| Crystal | Case | Theory | Shortest adsorbate–surface O–Ni distance [angstrom] |
|---|---|---|---|
| atomic oxygen on the bare Ni(100) surface | 1.04/nm² coverage | r2SCAN+rVV10 | 1.94 |